DFT results

ZrMn6GaSn5 [P-6m2], (10-11) slab, GaSn termination above 3 Mn | r2SCAN meta-GGA | work function 4.30 eV